* AgAu2Ga (F-43m): DFT-PBE density of states within about 0.2 eV of the Fermi level 0.354 states/eV per atom, mean Fermi velocity 9.235 10⁵ m/s
* Ba2Ge2S3Se3 (C2/m): DFT-PBEsol density of states within about 0.2 eV of the Fermi level 0.206 states/eV per atom
* ReSSe (R3m): RPBE density of states within about 0.2 eV of the Fermi level 0.689 states/eV per atom, mean Fermi velocity 3.530 10⁵ m/s
* TaVS5 (I4mm): DFT (LDA) density of states within about 0.2 eV of the Fermi level 0.566 states/eV per atom
* PbCuTiO4 (I4mm): rSCAN density of states within about 0.2 eV of the Fermi level 0.133 states/eV per atom
* WGeSi (I4mm), +2.25% biaxial strain in the (100) plane: LAK density of states within about 0.2 eV of the Fermi level 0.135 states/eV per atom
* Fe3PtNi4 (P4/mmm): DFT (LDA) density of states within about 0.2 eV of the Fermi level 0.913 states/eV per atom, spin polarisation near the Fermi level -49.24 %, largest spin moment on one atom 2.681 μB
* Te (C2/m): PBE+D3(BJ) (remark: doubtful: it relaxed to a cell whose proportions differ from the given one's by over 8%) density of states within about 0.2 eV of the Fermi level 0.481 states/eV per atom, mean Fermi velocity 8.325 10⁵ m/s
* Sb2S2Te (I4/mmm), at 2 GPa: revTPSS (remark: doubtful) density of states within about 0.2 eV of the Fermi level 0.120 states/eV per atom
* In (P63/mmc): DFT-PBEsol density of states within about 0.2 eV of the Fermi level 0.417 states/eV per atom
* ZrSiH3 (Cmcm): DFT-PBE density of states within about 0.2 eV of the Fermi level 0.165 states/eV per atom
* Ti2CoCu (P4/mmm), -1% uniaxial strain along [100]: DFT-PBE density of states within about 0.2 eV of the Fermi level 1.149 states/eV per atom, mean Fermi velocity 2.793 10⁵ m/s